Computed values

compound  system  theory  remark  result
NH2/NH-terminated amorphous Si3N4 (4.3 NH2/nm², 4.3 NH/nm²)  reaction N-H* + Y(MeCp)3 → N-Y(MeCp)2* + MeCpH (Y(MeCp)3 = tris(methylcyclopentadienyl)yttrium), A = 1.16 nm² per cell  HSE06-D3(BJ)//r2SCAN+rVV10  r2SCAN+rVV10 missed its lab check on barriers; its edge-sharing tetrahedra may be unusually reactive; one patch of a glass that a learned potential made; the reference surface relaxed to a lower form; the slab has a lower form  activation barrier (from the adsorbed state) 1.26 eV; transition-state energy (relative to the separated reactants) -0.33 eV
amorphous SiO2 surface with an OH density of 4.1 nm⁻² and chemisorbed O-Ru(EtCp)* formed when Ru(EtCp)(NC4H4) reacts at O-H* and releases pyrrole  reaction Ru(EtCp)* + H2 → RuH(EtCp)* + H* (with that H on an atom that held the fragment), at a gas pressure of 10 Pa, in a 1.45 nm² simulation cell  transition-state theory on ωB97M-V//r2SCAN+rVV10  not checked against measurements; no saddle was found; one patch of a glass that a learned potential made; the precursor's own reaction is doubtful; the product can fall back, so it assumes a further step that takes 1 s; the slab has a lower form  log10 of the net rate per site in s⁻¹, ignoring competing reactions (150 °C) -17.6; log10 of the net rate per site in s⁻¹, ignoring competing reactions (250 °C) -16.3; log10 of the net rate per site in s⁻¹, ignoring competing reactions (350 °C) -15.4; log10 of the net rate per site in s⁻¹, ignoring competing reactions (450 °C) -14.7
clean Ru(0001) surface  reaction Ru(acac)3 → C15H20O6Ru* + H* (by C-H scission; Ru(acac)3 = tris(acetylacetonato)ruthenium), at a gas pressure of 10 Pa, in a 1.57 nm² simulation cell  transition-state theory on optB88-vdW//r2SCAN+rVV10  r2SCAN+rVV10 missed its lab check on sticking probabilities; crowded by its periodic images; the adsorbed molecule has a nearly broken bond  Arrhenius activation energy of the reaction from the adsorbed state (250 °C) 1.08 eV; log10 of the rate constant of the reaction from the adsorbed state in s⁻¹ (250 °C) 2.0
amorphous Al2O3 with 7.2 OH/nm²  tris(acetylacetonato)ruthenium adsorbed, A = 2.22 nm² per cell  HSE06-D3(BJ)//r2SCAN+rVV10  not checked against measurements; a lower, reacted state exists; one patch of a glass that a learned potential made; the slab has a lower form  molecular adsorption energy (negative if bound) -1.72 eV
clean Cu(111) surface  reaction Co(iPr-amd)2 → C16H33CoN4* + H* (by C-H scission; Co(iPr-amd)2 = bis(N,N'-diisopropylacetamidinato)cobalt), A = 1.48 nm² per cell  RPBE//r2SCAN+rVV10  r2SCAN+rVV10 missed its lab check on barriers; a lower, reacted state exists; the adsorbed molecule has a nearly broken bond  activation barrier (from the adsorbed state) 0.81 eV
amorphous WO3 with 4.1 OH per nm² (a model of tungsten's native oxide)  tetrakis(dimethylamido)hafnium adsorbed on a full inhibitor layer of butylphosphonic acid (bound by BuPO3H2 + OH* → PC4H10O3* + H2O; 1.4 per nm²), less one molecule per cell,, 1.46 nm² cell  transition-state theory on HSE06-D3(BJ)//r2SCAN+rVV10  not checked against measurements; one patch of a glass that a learned potential made; with estimated vibrations  Arrhenius activation energy of molecular desorption (250 °C) 1.16 eV; log10 of the rate constant of molecular desorption in s⁻¹ (150 °C) 8.8; log10 of the rate constant of molecular desorption in s⁻¹ (250 °C) 11.5
amorphous HfO2 bearing 6.7 fluorine atoms per square nanometer  MoOCl4 adsorbed, at a gas pressure of 10 Pa, in a 1.19 nm² simulation cell  transition-state theory on rev-vdW-DF2//r2SCAN+rVV10  not checked against measurements; one patch of a glass that a learned potential made; the slab has a lower form  log10 of the equilibrium fractional coverage by the intact molecule, ignoring reactions (250 °C) -2.2
clean W(110) surface  reaction Ru(EtCp)2 → C14H17Ru* + H* (by C-H scission; Ru(EtCp)2 = bis(ethylcyclopentadienyl)ruthenium) at a full inhibitor layer of aniline (bound by aniline → C6H6N* + ½ H2; 2.7 per nm²), less one molecule per cell,, A = 1.48 nm² per cell  r2SCAN+rVV10  a spectator ligand has slipped on or left its metal; an unconfirmed saddle  Bader charge of the reacting W atom at the transition state 0.39 e; Bader charge of the reacting C atom at the transition state -0.46 e; Bader charge of the reacting H atom at the transition state -0.18 e
clean TiN (100) facet  reaction C5H7N2* + H2 → IMe + H* at a full inhibitor layer of 1,3-dimethylimidazol-2-ylidene (bound by IMe → C5H7N2* + ½ H2; 3.4 per nm²), at a gas pressure of 10 Pa, in a 1.78 nm² simulation cell  transition-state theory on optB88-vdW//r2SCAN+rVV10  r2SCAN+rVV10 missed its lab check on layers' densities and losses  Arrhenius activation energy of desorption of the gaseous product (250 °C) 1.67 eV; log10 of the rate constant of desorption of the gaseous product in s⁻¹ (250 °C) 3.1
distorted cubic TaN(100), bare  reaction Hf(NMe2)4 → C8H23HfN4* + H* (by C-H scission, on the surface's metal atoms; Hf(NMe2)4 = tetrakis(dimethylamido)hafnium) at a full inhibitor layer of 3-hexyne (bound by hexyne → C6H9* + ½ H2; 3.2 per nm²), less one molecule per cell,, A = 1.54 nm² per cell  optB88-vdW//r2SCAN+rVV10  not checked against measurements; its electronic state is in doubt; the ideal slab's distortion is peculiar to this cell  reaction energy (from the separated reactants to the adsorbed products) -0.98 eV
clean Mo(110) surface  reaction [O]* + MoF6 → F* + [O]MoF5* at a full inhibitor layer of acetic acid (bound by AcOH → C2H3O* + O* + ½ H2; 3.9 per nm²), at a gas pressure of 10 Pa, in a 1.54 nm² simulation cell  transition-state theory on optB88-vdW//r2SCAN+rVV10  not checked against measurements; the adsorbed precursor is ionized, so this holds only at about one per cell; with estimated vibrations  log10 of the forward rate per site in s⁻¹, ignoring the reverse reaction (400 °C) 4.1
amorphous MoO3 with 4.1 OH per nm² (a model of molybdenum's native oxide)  reaction [C2H3O2]* + MoO2Cl2 → Cl* + [C2H3O2]MoO2Cl* at a full inhibitor layer of acetic acid (bound by AcOH + OH* → C2H3O2* + H2O; 4.1 per nm²), less one molecule per cell,, 1.46 nm² cell, gas at 10 Pa  transition-state theory on optB88-vdW//r2SCAN+rVV10  not checked against measurements; a structure isn't fully relaxed; from a constrained structure, not a true saddle; one patch of a glass that a learned potential made; the product can fall back, so it assumes a further step that takes 1 s; the reference layer relaxed to a lower form; with estimated vibrations  log10 of the net rate per site in s⁻¹, ignoring competing reactions (250 °C) -6.4; log10 of the net rate per site in s⁻¹, ignoring competing reactions (400 °C) -8.2; log10 of the net rate per site in s⁻¹, ignoring competing reactions (550 °C) -9.3
bare CoSi2(111) slab with a Si-Co-Si top trilayer  reaction [C4H9S]* + MoCl5 → Cl* + [C4H9S]MoCl4 at a full inhibitor layer of butanethiol (bound by BuSH → C4H9S* + H*; 3.6 per nm²), A = 1.10 nm² per cell  optB88-vdW//r2SCAN+rVV10  not checked against measurements  transition-state energy (relative to the separated reactants) 0.10 eV
AlN(0001), with NH2 on three in four of the top Al atoms and NH3 on the rest, carrying the product of RuCpEt(CO)2 → Ru(C5H5)Et(CO)* + CO  H2 adsorbed, at a gas pressure of 10 Pa, in a 1.00 nm² simulation cell  transition-state theory on rev-vdW-DF2//r2SCAN+rVV10  not checked against measurements; the polar slab has an unscreened field; the precursor's own reaction is doubtful  log10 of the equilibrium fractional coverage by the intact molecule, ignoring reactions (250 °C) -7.0
amorphous Ta2O5 at an OH density of 4.7 per nm² on which Mo(C6H6)2 has bound as O-Mo(C6H6)(C6H6·H)* by taking H from a surface O-H*  reaction Mo(C6H6)(C6H6·H)* + H2 → MoH(C6H6)* + C6H6·H2, at a gas pressure of 10 Pa, in a 1.27 nm² simulation cell  transition-state theory on HSE06-D3(BJ)//r2SCAN+rVV10  not checked against measurements; one patch of a glass that a learned potential made; the slab has a lower form; with estimated vibrations  Arrhenius activation energy of desorption of the gaseous product (250 °C) 2.01 eV; log10 of the rate constant of desorption of the gaseous product in s⁻¹ (250 °C) -0.6
clean Co(0001) surface  reaction Ru(EtCp)(NC4H4) → Ru(EtCp)* + NC4H4* (Ru(EtCp)(NC4H4) = (ethylcyclopentadienyl)(pyrrolyl)ruthenium), at a gas pressure of 10 Pa, in a 0.84 nm² simulation cell  transition-state theory on optB88-vdW//r2SCAN+rVV10  r2SCAN+rVV10 missed its lab check on sticking probabilities; crowded by its periodic images; from a constrained structure, not a true saddle; the adsorbed molecule has a nearly broken bond; with estimated vibrations  log10 of the rate constant of the reaction from the adsorbed state in s⁻¹ (250 °C) 5.2
bare WC(0001) with W termination  reaction HfCl4 → HfCl3* + Cl* at a full inhibitor layer of aniline (bound by aniline → C6H6N* + ½ H2; 3.4 per nm²), less one molecule per cell,, A = 0.88 nm² per cell  optB88-vdW//r2SCAN+rVV10  not checked against measurements; the layer has a lower form  reaction energy (from the separated reactants to the adsorbed products) -2.30 eV
(110) face of silicon in which every outermost atom carries one hydrogen atom  reaction Si-H* + Ru(dmbd)(CO)3 → Si-Ru(CO)3(dmbd·H)* (Ru(dmbd)(CO)3 = tricarbonyl(2,3-dimethylbutadiene)ruthenium), A = 1.25 nm² per cell  rev-vdW-DF2//r2SCAN+rVV10  r2SCAN+rVV10 missed its lab check on barriers  activation barrier (from the adsorbed state) 1.50 eV; transition-state energy (relative to the separated reactants) 1.06 eV
a-TiO2 (4.1 OH nm⁻²) bearing O-Ru(cymene)(chd·H)* from O-H* + Ru(cymene)(chd) → O-Ru(cymene)(chd·H)*  H2 adsorbed, A = 1.46 nm² per cell  rev-vdW-DF2//r2SCAN+rVV10  not checked against measurements; one patch of a glass that a learned potential made  molecular adsorption energy (negative if bound) -0.08 eV